Simulation summary

orthorhombic TlBeScS3 (Cmcm, No. 63); r2SCAN+SOC; valence-band spin splitting: 0.00 meV; k-linear spin-splitting coefficient of the valence band: 0.00 eV Å; CB spin splitting: 0.00 meV; CB spin-splitting coefficient α: 0.00 eV Å
Rb2Au2UTe4 (C2/m); r2SCAN+rVV10; heat of formation: -0.85 eV atom⁻¹
orthorhombic La3Mg4Si4 (Immm, No. 71); r2SCAN; spectral reflectance R(λ) at 450 nm: 49 %; spectral reflectance R(λ) at 550 nm: 46 %; spectral reflectance R(λ) at 633 nm: 43 %; spectral reflectance R(λ) at 650 nm: 43 %
Zr2Cr4Si5 (Ibam); r2SCAN; lightness in the CIE L*a*b* color space: 76; redness (a*): 1; yellowness (b*): 2; chroma in the CIE L*a*b* colour space: 2
tetragonal Ba2Pd4ZnAs3 (P-4m2, No. 115); r2SCAN; imaginary part of the interband dielectric function at 0.5 eV: 59; imaginary part of the interband dielectric function at 0.75 eV: 27; imaginary part of the interband dielectric function at 1 eV: 19; imaginary part of the interband dielectric function at 1.25 eV: 18; imaginary part of the interband dielectric function at 1.5 eV: 18; imaginary part of the interband dielectric function at 2 eV: 9.1
tetragonal Ba3Sr12La (P4/mmm, No. 123); r2SCAN; computed band gap Eg: 0.00 eV
rhombohedral PtAg4 (R-3m, No. 166); r2SCAN; average volume per atom: 16.7 A^3/atom
Sr2Pt4In3Ga (P-4m2); r2SCAN; Pt 5d orbital occupancy per atom: 9.2; occupied Pt 5d band centre relative to EF: -3.13 eV; In 5s orbital occupancy per atom: 1.3; occupied In 5s band centre relative to EF: -5.96 eV; In 5p orbital occupancy per atom: 2.2; occupied In 5p band centre relative to EF: -3.09 eV
monoclinic LiCuZrSe3 (P2_1/m, No. 11); r2SCAN; computed minimum direct band gap: 0.35 eV
hexagonal Sr3Co(CN)3 (P6_3/m, No. 176); r2SCAN; magnitude of e²qQ/h at the N site: 1.73 MHz; highest NQR transition frequency for N: 1.70 MHz
Hf2TiNi2 (Immm); r2SCAN; imaginary part of the interband dielectric function at 0.5 eV: 86; imaginary part of the interband dielectric function at 0.75 eV: 52; imaginary part of the interband dielectric function at 1 eV: 39; imaginary part of the interband dielectric function at 1.25 eV: 37; imaginary part of the interband dielectric function at 1.5 eV: 29; imaginary part of the interband dielectric function at 2 eV: 22
C16H18NO3P (P-1); r2SCAN+SOC; valence-band spin splitting: 0.00 meV; k-linear spin-splitting coefficient of the valence band: 0.00 eV Å; CB spin splitting: 0.00 meV; CB spin-splitting coefficient α: 0.00 eV Å